Compound, Space group, System, observed, Theory, Remark, Result
Zr4Ti3N7, P-1, "neutral Zr vacancy (site 1 of 2), 28-atom cell, from the pure elements", -, MS1, doubtful: it includes the strain energy of another functional's geometry, formation energy 2.5 eV
palmierite-type strontium orthovanadate, -, "Al(V) defect, doped with 25% aluminum", -, DD-r2SCANH, -, net spin moment of the cell 2 μB
Zn3V2O8, R-3m, -, -, HSE, -, formation energy -2.0 eV/atom
K2LiScCl6, I4/m, "(100) surface, 6.9 Å film", -, HSE, -, mean distance to the nearest neighbour 2.486 Å; distance between the film's outermost nuclei 6.201 Å; shortest distance between two atoms 2.185 Å
SnGeTe2, Fdd2, -, -, r²SCAN, -, lattice constant a 8.663 Å; lattice constant b 12.38 Å; lattice constant c 9.158 Å
Co4NiCu2, R-3m, "(11-20) surface, 6.2 Å film", -, PET-OMat-S (machine-learned potential), -, surface energy 2.3 J/m2
Cd2BaCs2Se4, C2/m, "Cl(Se) defect (3-fold site), 1 out of 12", -, DSH, -, calculated gap between filled and empty levels 1.211 eV; net spin moment of the cell 1 μB; largest spin moment on one atom 0.136 μB
magnesium nitride (Mg3N2), P6_3/mmc, "(10-10) surface, 6.0 Å thick", "bulk Mg3N2 (anti-bixbyite, Ia-3): band gap 2.8 eV", HSE12, -, calculated smallest direct gap 1.672 eV
AlGa2BAs4(11-20) surface, R3m, 3.9 Å thick, -, HSE, -, surface energy 0.4 J/m2
zinc tungstate (ZnWO4), P2_1/c, -, ZnWO4 (P2/c): formation enthalpy -2.12 eV/atom (298 K), DFT-LDA, doubtful: it includes the strain energy of another functional's geometry, formation energy -2.2 eV/atom
SnInCu2(001) surface, Pmmn, 14.3 Å thick, -, HSE, doubtful: it includes the strain energy of another functional's geometry, surface energy 0.8 J/m2
GaInMg2, P4/mmm, "neutral Vac(Ga) defect, vs. pure elements, 32 atoms/cell", -, PET-MAD-S 1.6 (machine-learned potential), -, formation energy 0.6 eV